First-principles data

Task: estimate the ωB97X-D3(BJ) result for gaseous SeBr⁻ (singlet, anion of: selenium monobromide).
Answer: Se–Br separation 2.374 Å